Simulation summary

We ran r²SCAN on MnFeRhGe (manganese iron rhodium germanide) [No. 216] and found that its v$_{t}$ (polycrystal) is 2.828 km/s and its Debye temperature from elastic constants is 402.1 K.